Relaxed structures from a DFT study of RhF5 adsorbed on Si-terminated MnP-type RhSi(011) (axes b < a < c) precovered with 7.6 F per nm²

They can include metastable forms and reference structures, such as a clean host or a free molecule. Learned potentials proposed many of the starting structures, and made any amorphous part.

A slab (F17Rh49Si48), relaxed in rev-vdW-DF2 with the first 48 atoms held:
114
Lattice="13.2151 0 0 -5.5688 11.9845 0 0 0 25" pbc="T T F"
Si 12.645 1.027 6
Si 5.431 1.414 6
Si 7.949 4.023 6
Si 0.735 4.41 6
Si 3.253 7.019 6
Si 9.255 7.406 6
Si -1.443 10.016 6
Si 4.559 10.403 6
Rh 10.353 0.718 6.726
Rh 1.421 2.201 6.726
Rh 5.657 3.714 6.726
Rh 9.94 5.197 6.726
Rh 0.961 6.71 6.726
Rh 5.244 8.194 6.726
Rh -3.735 9.707 6.726
Rh 0.548 11.19 6.726
Rh 3.475 0.243 6.992
Rh 7.711 1.756 6.992
Rh -1.221 3.239 6.992
Rh 3.015 4.752 6.992
Rh 7.298 6.235 6.992
Rh -1.681 7.748 6.992
Rh 2.602 9.231 6.992
Rh 6.838 10.744 6.992
Si 3.701 2.543 7.718
Si 9.702 2.93 7.718
Si -0.995 5.539 7.718
Si 5.006 5.926 7.718
Si 7.524 8.535 7.718
Si 0.31 8.922 7.718
Si 2.828 11.531 7.718
Si -4.386 11.918 7.718
Si 0.161 2.173 8.795
Si 6.162 2.559 8.795
Si 8.68 5.169 8.795
Si 1.466 5.556 8.795
Si 3.984 8.165 8.795
Si -3.23 8.552 8.795
Si -0.712 11.161 8.795
Si 5.289 11.548 8.795
Rh 6.848 0.35 9.521
Rh 11.084 1.863 9.521
Rh 2.152 3.346 9.521
Rh 6.388 4.859 9.521
Rh -2.544 6.343 9.521
Rh 1.692 7.856 9.521
Rh 5.975 9.339 9.521
Rh -3.004 10.852 9.521
Rh 8.427 2.92 9.726
Rh 8.038 7.371 9.719
Rh -0.969 8.904 9.744
Rh 3.347 10.378 9.728
Rh 7.562 11.919 9.68
Rh 4.238 1.398 9.757
Rh -0.474 4.367 9.762
Rh 3.732 5.899 9.753
Si 1.936 1.086 10.441
Si 9.17 0.726 10.451
Si 4.429 3.695 10.536
Si 10.477 4.056 10.479
Si -0.28 6.708 10.541
Si 5.753 7.069 10.501
Si 8.236 9.715 10.451
Si 1.057 10.065 10.457
Si 6.935 3.767 11.637
Si 9.413 6.498 11.611
Si 2.238 6.719 11.619
Si 4.668 9.447 11.61
Si 5.536 0.367 11.652
Si 0.834 3.399 11.667
Si -2.453 9.72 11.675
Rh 7.63 1.463 12.138
Rh 3.193 0.026 12.151
Rh 11.694 2.825 12.184
Rh 7.08 6.052 12.181
Rh 2.357 9.092 12.209
Rh 6.705 10.489 12.249
Rh 0.61 1.066 12.346
Rh 2.938 4.49 12.267
Rh -1.779 7.439 12.258
Rh 9.217 4.203 12.384
Rh 4.506 7.187 12.444
Rh 8.799 8.716 12.42
Rh -0.163 10.125 12.383
Rh 4.085 11.648 12.438
Rh 5.089 2.722 12.533
Rh 0.338 5.736 12.523
Si 11.712 0.567 13.275
Si 9.647 2.046 13.262
Si 5.136 5.045 13.338
Si -4.268 10.937 13.319
Si 1.835 11.117 13.492
Si -2.413 5.559 13.651
Si 1.009 7.739 13.727
Si 6.054 8.656 13.675
Si 2.53 3.342 14.291
F 3.515 2.04 14.446
F -1.195 4.711 14.371
F 7.32 7.892 14.396
F 1.094 2.606 14.509
F -0.199 8.494 14.542
F 6.45 2.675 14.609
F 0.511 11.738 14.632
F 11.81 0.648 14.886
Rh 7.566 1.119 14.887
F 9.389 2.222 14.938
F 5.324 5.118 14.926
F 10.009 6.107 14.937
F 1.933 7.237 14.943
F -4.069 10.925 14.911
F 2.765 10.988 14.927
F 5.238 9.178 14.951
F 2.705 4.191 15.62
F 7.384 1.117 16.798

A slab (F17Rh49Si48), relaxed in rev-vdW-DF2 with the first 48 atoms held:
114
Lattice="13.2151 0 0 -5.5688 11.9845 0 0 0 25" pbc="T T F"
Si 12.645 1.027 6
Si 5.431 1.414 6
Si 7.949 4.023 6
Si 0.735 4.41 6
Si 3.253 7.019 6
Si 9.255 7.406 6
Si -1.443 10.016 6
Si 4.559 10.403 6
Rh 10.353 0.718 6.726
Rh 1.421 2.201 6.726
Rh 5.657 3.714 6.726
Rh 9.94 5.197 6.726
Rh 0.961 6.71 6.726
Rh 5.244 8.194 6.726
Rh -3.735 9.707 6.726
Rh 0.548 11.19 6.726
Rh 3.475 0.243 6.992
Rh 7.711 1.756 6.992
Rh -1.221 3.239 6.992
Rh 3.015 4.752 6.992
Rh 7.298 6.235 6.992
Rh -1.681 7.748 6.992
Rh 2.602 9.231 6.992
Rh 6.838 10.744 6.992
Si 3.701 2.543 7.718
Si 9.702 2.93 7.718
Si -0.995 5.539 7.718
Si 5.006 5.926 7.718
Si 7.524 8.535 7.718
Si 0.31 8.922 7.718
Si 2.828 11.531 7.718
Si -4.386 11.918 7.718
Si 0.161 2.173 8.795
Si 6.162 2.559 8.795
Si 8.68 5.169 8.795
Si 1.466 5.556 8.795
Si 3.984 8.165 8.795
Si -3.23 8.552 8.795
Si -0.712 11.161 8.795
Si 5.289 11.548 8.795
Rh 6.848 0.35 9.521
Rh 11.084 1.863 9.521
Rh 2.152 3.346 9.521
Rh 6.388 4.859 9.521
Rh -2.544 6.343 9.521
Rh 1.692 7.856 9.521
Rh 5.975 9.339 9.521
Rh -3.004 10.852 9.521
Rh 4.224 1.373 9.742
Rh 8.438 2.936 9.749
Rh -0.458 4.382 9.699
Rh 3.737 5.918 9.743
Rh 8.048 7.388 9.683
Rh 3.356 10.371 9.729
Rh -0.976 8.876 9.776
Rh 7.583 11.937 9.768
Si 10.459 4.13 10.409
Si 8.244 9.68 10.444
Si 9.108 0.712 10.455
Si 1.959 1.104 10.517
Si 4.431 3.705 10.461
Si -0.296 6.699 10.509
Si 5.782 7.087 10.461
Si 1.074 10.062 10.475
Si 5.576 0.374 11.645
Si 0.908 3.411 11.635
Si 2.208 6.76 11.608
Si 11.631 0.782 11.678
Si 6.972 3.728 11.698
Si 4.7 9.414 11.678
Si -2.355 9.635 11.651
Rh -1.443 3.17 12.135
Rh -2.173 7.145 12.142
Rh 6.747 10.555 12.118
Rh -2.295 11.962 12.114
Rh 7.672 1.498 12.205
Rh 2.926 4.509 12.218
Rh 2.383 9.109 12.243
Rh 7.016 6.085 12.28
Rh 0.609 1.125 12.409
Rh 5.009 2.646 12.389
Rh 9.275 4.364 12.382
Rh 4.446 7.094 12.392
Rh -0.104 10.153 12.424
Rh 4.111 11.651 12.415
Rh 0.266 5.636 12.46
Rh 8.88 8.911 12.518
Si 9.844 2.099 13.157
Si 5.092 4.867 13.269
Si 9.053 6.607 13.318
Si -1.849 5.127 13.459
Si 1.791 11.225 13.493
Si 0.956 7.679 13.665
Si -4.45 11.049 13.662
Si 6.091 7.523 13.956
F 6.596 9.07 14.145
F -2.913 11.407 14.245
Si 2.544 3.364 14.259
F 1.245 2.336 14.369
F -0.327 8.43 14.363
F 6.295 0.041 14.72
F 3.696 2.294 14.666
F 2.853 10.968 14.842
Rh 8.007 1.169 14.923
F 9.921 2.066 14.857
F 7.322 2.947 14.893
F 5.181 4.749 14.864
F 9.04 6.802 14.922
F 1.805 7.224 14.948
F -1.856 5.086 15.059
F 8.015 11.1 15.08
F 2.31 4.297 15.522
F 5.978 7.13 15.486
F 8.023 1.084 16.838

A slab (F17Rh49Si48), relaxed in rev-vdW-DF2 with the first 48 atoms held:
114
Lattice="13.2151 0 0 -5.5688 11.9845 0 0 0 25" pbc="T T F"
Si 12.645 1.027 6
Si 5.431 1.414 6
Si 7.949 4.023 6
Si 0.735 4.41 6
Si 3.253 7.019 6
Si 9.255 7.406 6
Si -1.443 10.016 6
Si 4.559 10.403 6
Rh 10.353 0.718 6.726
Rh 1.421 2.201 6.726
Rh 5.657 3.714 6.726
Rh 9.94 5.197 6.726
Rh 0.961 6.71 6.726
Rh 5.244 8.194 6.726
Rh -3.735 9.707 6.726
Rh 0.548 11.19 6.726
Rh 3.475 0.243 6.992
Rh 7.711 1.756 6.992
Rh -1.221 3.239 6.992
Rh 3.015 4.752 6.992
Rh 7.298 6.235 6.992
Rh -1.681 7.748 6.992
Rh 2.602 9.231 6.992
Rh 6.838 10.744 6.992
Si 3.701 2.543 7.718
Si 9.702 2.93 7.718
Si -0.995 5.539 7.718
Si 5.006 5.926 7.718
Si 7.524 8.535 7.718
Si 0.31 8.922 7.718
Si 2.828 11.531 7.718
Si -4.386 11.918 7.718
Si 0.161 2.173 8.795
Si 6.162 2.559 8.795
Si 8.68 5.169 8.795
Si 1.466 5.556 8.795
Si 3.984 8.165 8.795
Si -3.23 8.552 8.795
Si -0.712 11.161 8.795
Si 5.289 11.548 8.795
Rh 6.848 0.35 9.521
Rh 11.084 1.863 9.521
Rh 2.152 3.346 9.521
Rh 6.388 4.859 9.521
Rh -2.544 6.343 9.521
Rh 1.692 7.856 9.521
Rh 5.975 9.339 9.521
Rh -3.004 10.852 9.521
Rh -0.444 4.389 9.703
Rh 3.739 5.912 9.738
Rh 8.053 7.387 9.67
Rh 3.351 10.374 9.72
Rh 4.226 1.379 9.758
Rh 8.444 2.946 9.751
Rh -0.982 8.88 9.786
Rh 7.587 11.936 9.778
Si 9.105 0.72 10.449
Si 10.481 4.125 10.4
Si 1.961 1.111 10.516
Si 4.439 3.703 10.504
Si -0.292 6.709 10.522
Si 5.784 7.072 10.465
Si 8.242 9.671 10.476
Si 1.065 10.071 10.474
Si 2.295 6.786 11.624
Si 4.697 9.437 11.625
Si 5.552 0.411 11.666
Si 11.643 0.804 11.673
Si 0.965 3.411 11.663
Si 6.998 3.772 11.704
Si -2.426 9.585 11.688
Rh -1.402 3.171 12.131
Rh -2.183 7.144 12.146
Rh 6.743 10.552 12.119
Rh -2.317 11.926 12.109
Rh 7.672 1.512 12.2
Rh 7.113 6.083 12.242
Rh 2.388 9.134 12.231
Rh 2.979 4.545 12.261
Rh 0.633 1.098 12.416
Rh 9.327 4.373 12.382
Rh 4.555 7.175 12.421
Rh -0.119 10.163 12.413
Rh 4.115 11.668 12.4
Rh 5.056 2.721 12.463
Rh 0.313 5.655 12.452
Rh 8.713 8.733 12.563
Si 9.85 2.113 13.151
Si 5.209 5.003 13.315
Si 9.098 6.537 13.447
Si -1.778 5.114 13.459
Si 1.783 11.247 13.479
Si 0.973 7.696 13.66
Si 6.411 8.155 13.694
Si -4.526 10.89 13.673
F -2.965 11.269 14.193
Si 2.632 3.358 14.279
F 5.824 9.608 14.257
F 1.386 2.261 14.352
F -0.312 8.427 14.37
F 6.276 0.057 14.706
F 3.828 2.344 14.714
F 2.844 11.007 14.827
Rh 7.975 1.199 14.913
F 9.897 2.09 14.852
F 7.269 2.971 14.877
F 5.269 4.991 14.913
F 1.849 7.257 14.93
F 9.202 6.562 15.044
F -1.716 5.028 15.054
F 6.631 7.497 15.14
F 7.998 11.005 15.115
F 2.326 4.27 15.541
F 7.984 1.112 16.828

A slab (F17Rh49Si48), relaxed in rev-vdW-DF2 with the first 48 atoms held:
114
Lattice="13.2151 0 0 -5.5688 11.9845 0 0 0 25" pbc="T T F"
Si 12.645 1.027 6
Si 5.431 1.414 6
Si 7.949 4.023 6
Si 0.735 4.41 6
Si 3.253 7.019 6
Si 9.255 7.406 6
Si -1.443 10.016 6
Si 4.559 10.403 6
Rh 10.353 0.718 6.726
Rh 1.421 2.201 6.726
Rh 5.657 3.714 6.726
Rh 9.94 5.197 6.726
Rh 0.961 6.71 6.726
Rh 5.244 8.194 6.726
Rh -3.735 9.707 6.726
Rh 0.548 11.19 6.726
Rh 3.475 0.243 6.992
Rh 7.711 1.756 6.992
Rh -1.221 3.239 6.992
Rh 3.015 4.752 6.992
Rh 7.298 6.235 6.992
Rh -1.681 7.748 6.992
Rh 2.602 9.231 6.992
Rh 6.838 10.744 6.992
Si 3.701 2.543 7.718
Si 9.702 2.93 7.718
Si -0.995 5.539 7.718
Si 5.006 5.926 7.718
Si 7.524 8.535 7.718
Si 0.31 8.922 7.718
Si 2.828 11.531 7.718
Si -4.386 11.918 7.718
Si 0.161 2.173 8.795
Si 6.162 2.559 8.795
Si 8.68 5.169 8.795
Si 1.466 5.556 8.795
Si 3.984 8.165 8.795
Si -3.23 8.552 8.795
Si -0.712 11.161 8.795
Si 5.289 11.548 8.795
Rh 6.848 0.35 9.521
Rh 11.084 1.863 9.521
Rh 2.152 3.346 9.521
Rh 6.388 4.859 9.521
Rh -2.544 6.343 9.521
Rh 1.692 7.856 9.521
Rh 5.975 9.339 9.521
Rh -3.004 10.852 9.521
Rh 4.209 1.384 9.739
Rh -0.46 4.391 9.719
Rh 8.057 7.372 9.727
Rh -0.957 8.915 9.714
Rh 7.587 11.929 9.735
Rh 8.423 2.897 9.767
Rh 3.759 5.931 9.781
Rh 3.361 10.392 9.782
Si 8.23 9.702 10.427
Si 1.939 1.115 10.543
Si 4.441 3.709 10.537
Si 10.456 4.08 10.456
Si -0.261 6.698 10.491
Si 5.781 7.107 10.49
Si 1.077 10.071 10.488
Si 9.103 0.721 10.566
Si 5.556 0.556 11.601
Si 11.7 0.78 11.602
Si 6.999 3.696 11.633
Si -2.408 9.8 11.633
Si 0.929 3.404 11.672
Si 9.436 6.38 11.683
Si 2.334 6.756 11.666
Si 4.666 9.494 11.695
Rh -1.732 7.55 12.144
Rh 6.76 10.519 12.101
Rh 3.322 0.079 12.163
Rh -1.386 3.17 12.189
Rh 2.875 4.47 12.217
Rh 7.089 6.081 12.214
Rh 2.396 9.061 12.193
Rh 7.626 1.419 12.345
Rh 0.628 1.081 12.449
Rh 9.267 4.155 12.406
Rh 4.551 7.247 12.388
Rh 8.834 8.667 12.409
Rh -0.147 10.099 12.429
Rh 0.312 5.712 12.499
Rh 5.05 2.838 12.566
Rh 4.235 11.818 12.582
Si -1.959 5.296 13.286
Si 0.236 7.925 13.651
Si -4.582 10.753 13.668
Si 1.124 11.573 13.747
Si 10.655 1.883 13.785
Si 5.847 4.776 13.78
Si 7.241 7.655 13.915
F -3.079 11.3 14.189
Si 2.539 3.526 14.342
F 1.791 8.132 14.262
F 1.587 2.167 14.378
F 5.899 8.341 14.507
F 4.742 5.616 14.64
F 5.639 0.195 14.817
Rh 8.618 0.871 14.782
F 9.528 2.752 14.787
F 11.677 1.413 14.942
F 6.761 4.152 14.949
F -2.141 5.424 14.876
F 2.241 10.918 14.868
F 3.83 2.936 15.119
F -0.532 8.04 15.059
F 7.942 10.648 15.115
F 8.08 7.319 15.231
F 1.798 4.488 15.381
F 8.485 0.991 16.657

A slab (F17Rh49Si48), relaxed in rev-vdW-DF2 with the first 48 atoms held:
114
Lattice="13.2151 0 0 -5.5688 11.9845 0 0 0 25" pbc="T T F"
Si 12.645 1.027 6
Si 5.431 1.414 6
Si 7.949 4.023 6
Si 0.735 4.41 6
Si 3.253 7.019 6
Si 9.255 7.406 6
Si -1.443 10.016 6
Si 4.559 10.403 6
Rh 10.353 0.718 6.726
Rh 1.421 2.201 6.726
Rh 5.657 3.714 6.726
Rh 9.94 5.197 6.726
Rh 0.961 6.71 6.726
Rh 5.244 8.194 6.726
Rh -3.735 9.707 6.726
Rh 0.548 11.19 6.726
Rh 3.475 0.243 6.992
Rh 7.711 1.756 6.992
Rh -1.221 3.239 6.992
Rh 3.015 4.752 6.992
Rh 7.298 6.235 6.992
Rh -1.681 7.748 6.992
Rh 2.602 9.231 6.992
Rh 6.838 10.744 6.992
Si 3.701 2.543 7.718
Si 9.702 2.93 7.718
Si -0.995 5.539 7.718
Si 5.006 5.926 7.718
Si 7.524 8.535 7.718
Si 0.31 8.922 7.718
Si 2.828 11.531 7.718
Si -4.386 11.918 7.718
Si 0.161 2.173 8.795
Si 6.162 2.559 8.795
Si 8.68 5.169 8.795
Si 1.466 5.556 8.795
Si 3.984 8.165 8.795
Si -3.23 8.552 8.795
Si -0.712 11.161 8.795
Si 5.289 11.548 8.795
Rh 6.848 0.35 9.521
Rh 11.084 1.863 9.521
Rh 2.152 3.346 9.521
Rh 6.388 4.859 9.521
Rh -2.544 6.343 9.521
Rh 1.692 7.856 9.521
Rh 5.975 9.339 9.521
Rh -3.004 10.852 9.521
Rh 4.208 1.361 9.737
Rh 8.449 2.947 9.745
Rh -0.47 4.376 9.748
Rh 8.048 7.381 9.737
Rh -0.96 8.906 9.672
Rh 3.352 10.381 9.744
Rh 7.567 11.933 9.719
Rh 3.746 5.925 9.757
Si 8.308 9.724 10.437
Si 1.057 10.043 10.431
Si 9.146 0.704 10.52
Si 1.94 1.051 10.539
Si 4.393 3.699 10.472
Si 10.465 4.088 10.518
Si -0.298 6.73 10.454
Si 5.734 7.087 10.503
Si 11.651 0.843 11.626
Si 0.892 3.424 11.623
Si 9.402 6.372 11.644
Si 2.238 6.735 11.598
Si 4.765 9.487 11.625
Si 5.571 0.407 11.671
Si 6.875 3.777 11.682
Rh 7.636 1.528 12.143
Rh 6.809 10.578 12.132
Rh -1.392 3.091 12.17
Rh 2.969 4.559 12.195
Rh 7.056 6.178 12.216
Rh 2.46 9.11 12.216
Rh -2.295 11.953 12.235
Rh -1.815 7.449 12.322
Rh 4.914 2.58 12.419
Rh 9.067 4.093 12.379
Rh 0.331 5.713 12.385
Rh 8.814 8.622 12.416
Rh -0.145 10.115 12.398
Rh 0.747 1.173 12.526
Rh 4.497 7.211 12.51
Rh 4.158 11.719 12.571
Si 6.553 8.358 13.228
Si -2.282 9.567 13.222
Si -4.311 10.932 13.248
Si 1.82 11.293 13.243
Si 5.167 4.966 13.271
Si 0.464 7.949 13.262
Si 9.389 1.902 13.743
Si 2.799 1.998 13.661
F 3.19 8.158 14.024
F 10.862 2.561 14.171
F 2.337 3.495 14.258
F 9.813 5.184 14.346
Si -2.1 6.21 14.285
F 12.63 0.814 14.575
F -0.913 5.142 14.602
F 4.736 11.056 14.66
F -2.05 9.702 14.815
Rh 6.672 10.917 14.804
F 1.616 11.338 14.828
F 5.335 4.826 14.862
F 0.579 7.922 14.857
F 6.412 8.725 14.859
F -4.439 10.851 14.936
F 3.2 1.342 15.071
F 8.757 1.845 15.205
F -2.297 7.029 15.627
F 6.594 10.979 16.719

A slab (F17Rh49Si48), relaxed in rev-vdW-DF2 with the first 48 atoms held:
114
Lattice="13.2151 0 0 -5.5688 11.9845 0 0 0 25" pbc="T T F"
Si 12.645 1.027 6
Si 5.431 1.414 6
Si 7.949 4.023 6
Si 0.735 4.41 6
Si 3.253 7.019 6
Si 9.255 7.406 6
Si -1.443 10.016 6
Si 4.559 10.403 6
Rh 10.353 0.718 6.726
Rh 1.421 2.201 6.726
Rh 5.657 3.714 6.726
Rh 9.94 5.197 6.726
Rh 0.961 6.71 6.726
Rh 5.244 8.194 6.726
Rh -3.735 9.707 6.726
Rh 0.548 11.19 6.726
Rh 3.475 0.243 6.992
Rh 7.711 1.756 6.992
Rh -1.221 3.239 6.992
Rh 3.015 4.752 6.992
Rh 7.298 6.235 6.992
Rh -1.681 7.748 6.992
Rh 2.602 9.231 6.992
Rh 6.838 10.744 6.992
Si 3.701 2.543 7.718
Si 9.702 2.93 7.718
Si -0.995 5.539 7.718
Si 5.006 5.926 7.718
Si 7.524 8.535 7.718
Si 0.31 8.922 7.718
Si 2.828 11.531 7.718
Si -4.386 11.918 7.718
Si 0.161 2.173 8.795
Si 6.162 2.559 8.795
Si 8.68 5.169 8.795
Si 1.466 5.556 8.795
Si 3.984 8.165 8.795
Si -3.23 8.552 8.795
Si -0.712 11.161 8.795
Si 5.289 11.548 8.795
Rh 6.848 0.35 9.521
Rh 11.084 1.863 9.521
Rh 2.152 3.346 9.521
Rh 6.388 4.859 9.521
Rh -2.544 6.343 9.521
Rh 1.692 7.856 9.521
Rh 5.975 9.339 9.521
Rh -3.004 10.852 9.521
Rh 4.244 1.391 9.743
Rh 8.433 2.935 9.714
Rh 3.729 5.9 9.748
Rh 8.039 7.367 9.719
Rh -0.966 8.904 9.745
Rh 3.344 10.374 9.732
Rh 7.557 11.909 9.667
Rh -0.484 4.361 9.78
Si 9.163 0.734 10.418
Si 1.953 1.087 10.404
Si 8.242 9.709 10.442
Si 4.42 3.702 10.527
Si -0.283 6.704 10.54
Si 5.752 7.061 10.502
Si 1.041 10.062 10.485
Si 10.451 4.068 10.555
Si 6.914 3.8 11.629
Si 9.424 6.442 11.603
Si 2.228 6.728 11.625
Si 4.67 9.403 11.597
Si 5.545 0.395 11.671
Si 0.835 3.38 11.678
Si -2.424 9.73 11.684
Rh 3.184 0.033 12.147
Rh 7.648 1.52 12.113
Rh 11.706 2.791 12.193
Rh 7.083 6.07 12.191
Rh 2.376 9.104 12.228
Rh 6.701 10.441 12.238
Rh 0.601 1.02 12.282
Rh 2.921 4.5 12.27
Rh -1.783 7.451 12.251
Rh 4.498 7.16 12.447
Rh 8.817 8.691 12.397
Rh 4.109 11.625 12.402
Rh 5.072 2.711 12.506
Rh 9.198 4.17 12.506
Rh 0.329 5.742 12.525
Rh -0.125 10.183 12.458
Si 11.763 0.5 13.292
Si 9.716 1.952 13.269
Si 5.126 5.007 13.345
Si -4.271 10.905 13.295
Si 1.867 11.295 13.257
Si -2.466 5.625 13.697
Si 0.983 7.765 13.721
Si 6.047 8.624 13.681
F 2.933 1.833 14.258
Si 2.423 3.387 14.303
F -1.252 4.823 14.437
F 7.301 7.86 14.412
F 7.766 3.83 14.504
F -0.217 8.54 14.536
F 5.578 1.977 14.576
F 0.865 3.183 14.664
Rh 7.509 1.924 14.778
F 11.936 0.558 14.893
F 5.364 5.115 14.919
F 9.942 6.245 14.936
F 1.883 7.237 14.946
F 5.217 9.164 14.943
F -4.066 10.919 14.885
F 1.764 11.705 14.883
F 9.617 1.927 14.963
F 3.032 4.003 15.63
F 7.344 2.012 16.685

A slab (F12Rh48Si48), relaxed in rev-vdW-DF2 with the first 48 atoms held:
108
Lattice="13.2151 0 0 -5.5688 11.9845 0 0 0 25" pbc="T T F"
Si 12.645 1.027 6
Si 5.431 1.414 6
Si 7.949 4.023 6
Si 0.735 4.41 6
Si 3.253 7.019 6
Si 9.255 7.406 6
Si -1.443 10.016 6
Si 4.559 10.403 6
Rh 10.353 0.718 6.726
Rh 1.421 2.201 6.726
Rh 5.657 3.714 6.726
Rh 9.94 5.197 6.726
Rh 0.961 6.71 6.726
Rh 5.244 8.194 6.726
Rh -3.735 9.707 6.726
Rh 0.548 11.19 6.726
Rh 3.475 0.243 6.992
Rh 7.711 1.756 6.992
Rh -1.221 3.239 6.992
Rh 3.015 4.752 6.992
Rh 7.298 6.235 6.992
Rh -1.681 7.748 6.992
Rh 2.602 9.231 6.992
Rh 6.838 10.744 6.992
Si 3.701 2.543 7.718
Si 9.702 2.93 7.718
Si -0.995 5.539 7.718
Si 5.006 5.926 7.718
Si 7.524 8.535 7.718
Si 0.31 8.922 7.718
Si 2.828 11.531 7.718
Si -4.386 11.918 7.718
Si 0.161 2.173 8.795
Si 6.162 2.559 8.795
Si 8.68 5.169 8.795
Si 1.466 5.556 8.795
Si 3.984 8.165 8.795
Si -3.23 8.552 8.795
Si -0.712 11.161 8.795
Si 5.289 11.548 8.795
Rh 6.848 0.35 9.521
Rh 11.084 1.863 9.521
Rh 2.152 3.346 9.521
Rh 6.388 4.859 9.521
Rh -2.544 6.343 9.521
Rh 1.692 7.856 9.521
Rh 5.975 9.339 9.521
Rh -3.004 10.852 9.521
Rh 4.223 1.379 9.729
Rh 8.432 2.93 9.728
Rh 3.733 5.907 9.75
Rh 8.043 7.369 9.716
Rh -0.965 8.905 9.748
Rh 3.347 10.377 9.731
Rh 7.566 11.92 9.686
Rh -0.471 4.37 9.752
Si 9.163 0.714 10.436
Si 1.928 1.079 10.447
Si 4.432 3.704 10.481
Si 10.468 4.074 10.5
Si -0.283 6.701 10.54
Si 5.76 7.062 10.507
Si 8.237 9.714 10.459
Si 1.041 10.061 10.46
Si 0.9 3.422 11.65
Si 9.442 6.477 11.617
Si 2.249 6.708 11.621
Si 4.712 9.412 11.605
Si 5.498 0.411 11.664
Si 6.929 3.791 11.68
Si -2.451 9.726 11.668
Rh 7.638 1.498 12.149
Rh 3.191 0.024 12.155
Rh 11.785 2.962 12.184
Rh 7.103 6.082 12.194
Rh 2.397 9.079 12.185
Rh 2.969 4.501 12.27
Rh -1.747 7.463 12.262
Rh 6.724 10.502 12.274
Rh 0.649 1.103 12.39
Rh 5.027 2.696 12.438
Rh 8.808 8.703 12.422
Rh -0.15 10.148 12.441
Rh 9.235 4.213 12.459
Rh 0.333 5.726 12.527
Rh 4.529 7.164 12.471
Rh 4.101 11.601 12.464
Si 9.794 1.981 12.877
Si 1.833 11.247 13.048
Si 11.765 0.59 13.297
Si 5.196 4.99 13.311
Si -4.256 10.928 13.327
Si -2.339 5.572 13.665
Si 0.991 7.749 13.701
Si 6.076 8.653 13.684
Si 2.615 3.379 14.31
F 1.263 2.475 14.488
F -1.16 4.741 14.467
F 7.325 7.92 14.46
F 3.734 2.229 14.641
F -0.172 8.525 14.568
F 11.785 0.725 14.911
F 5.45 4.883 14.899
F 10.05 6.155 14.922
F 1.955 7.277 14.905
F 5.219 9.185 14.938
F -4.064 10.897 14.924
F 2.581 4.313 15.598
